1. ordered Sn$_{0.4}$Si$_{0.2}$Ge$_{0.4}$ (C2/m, no. 12): vdW-DF-cx calculated electronic band gap 0.00 eV
2. Nb2MoRu (P4/mmm), neutral Mo-on-Ru antisite, 32-atom cell, from the pure elements: HSE06 (remark: doubtful: it includes the strain energy of another functional's geometry) E$_{form}$ 0.56 eV
3. Mo$_3$S$_3$I (R-3, no. 148), neutral iodine vacancy, 28-atom cell: vdW-DF-C09 D(E) averaged from about 0.4 eV below to about 0.4 eV above E$_F$ 0.599 states/eV per atom
4. Al$_2$SbBi, slab model of the (110) surface, about 9 Å thick, with P for the outermost Bi: HLE17 valence band maximum below the vacuum level 6.01 eV